First-principles data

m-HfO2 (111) slab in vacuum (P21/c, 3 cation layers), 4 H2O adsorbed on each surface per 49 Å² cell / r2SCAN+rVV10 (remark: not checked against measurements) / average bond length of 3-fold coordinated surface O: 2.10 Å / average q_Bader of surface O bound to 3 cations: -1.31 e / average bond length of 4-fold coordinated surface O: 2.18 Å / average q_Bader of surface O bound to 4 cations: -1.35 e / average M–OH bond length for surface OH coordinated to 1 cation: 2.11 Å / mean Bader charge of surface μ_1-OH: -0.70 e
diamond-cubic Ge, substitutional tantalum atom / r2SCAN with HSE06 band edges (remark: a further charge may be stable; this method missed its lab check) / maximum stable charge state: 0.00 e / lowest stable charge state q: -1 e
gaseous BF(OH), name: fluoro(hydroxo)boron / binary-encounter-Bethe (BEB) theory on Hartree-Fock orbitals with an ωB97M-V threshold (remark: not checked against measurements) / k_ion (Maxwellian electrons, kBT = 2 eV): 9.3e-17 m³/s / k_ion (Maxwellian electrons, kBT = 3 eV): 6.4e-16 m³/s / k_ion (Maxwellian electrons, kBT = 5 eV): 4e-15 m³/s / k_ion (Maxwellian electrons, kBT = 10 eV): 2.2e-14 m³/s
reaction Sc(Me-amd)3(g) + 2 [AlCl3]2(g) + 4 H2(g) → Al3Sc(s) + Al(Me-amd)Cl2(g) + 2 CH3CHNCH3(g) + 2 HCN(g) + 10 HCl(g), Me-amd: N,N'-dimethylacetamidinate / optB88-vdW//rev-vdW-DF2 (remark: this method missed its lab check, putting depositions too far uphill) / electronic energy change of the reaction, ΔE: 17.89 eV / reaction Gibbs energy at 200 °C with all gaseous species at partial pressures of 1 bar: 11.64 eV / reaction Gibbs energy at 300 °C with all gaseous species at partial pressures of 1 bar: 10.45 eV / reaction Gibbs energy at 400 °C with all gaseous species at partial pressures of 1 bar: 9.27 eV
originally bare (0001) face of alpha-Al2O3 with 10.2 oxygen atoms removed per square nanometer and 2 F put in place of each, cell area 1.37 nm² / r2SCAN+rVV10 (remark: a rebuilt layer, which a real surface needn't reach; from a provisional projection) / ICOHP before modification, averaged over the intact back bonds between O and lifted surface Al bound to 3 added F: -6.94 eV / mean ICOHP per surviving Al–O back bond on the modified surface (lifted surface Al bonded to 3 of the added F atoms): -6.27 eV
Rh thermal ALD on Rh(111) with RhCl3 as the precursor and N2H4 as the co-reactant, doses: 10 Pa for 2 s then 100 Pa for 10 s, with 5 s purges / a mean-field microkinetic model on rev-vdW-DF2 (worse than guessing on published processes) (remark: this model missed its lab check; by-products leave only because the model's crowding weakens their binding; unlimited, CVD-like growth from an endless supply of gas; growth may be false, as a reactant would probably just condense) / net growth per cycle (GPC) of Rh at 300 °C: 4.0 atoms/nm² / net growth per cycle (GPC) of Rh at 400 °C: 85 atoms/nm²
the gas-phase dissociative ionization e⁻ + WCl5(OEt) → WCl5⁺ + OEt + 2 e⁻ / PBE0-D3(BJ)//ωB97X-D3(BJ) (remark: not checked against measurements; a structure keeps a stray imaginary mode) / thermochemical threshold at 0 K: 11.26 eV
a-SiO2 with a surface OH coverage of 4.1 per nm², reaction C3H9OSi* + H* → C3H10OSi at a full inhibitor layer of hexamethyldisilazane (bound by SiMe3(NHSiMe3) + H* → SiC3H9* + SiC3H11N; 2.8 per nm²), supercell area of 1.45 nm² / transition-state theory on optB88-vdW//r2SCAN+rVV10 (remark: r2SCAN+rVV10 missed its lab check on layers' densities and losses; one patch of a glass that a learned potential made; the slab has a lower form; with estimated vibrations) / kB T² d ln k_des/dT for the gaseous product at 250 °C: 0.73 eV / common logarithm of k_des in s⁻¹ for the volatile product at 250 °C: 10.4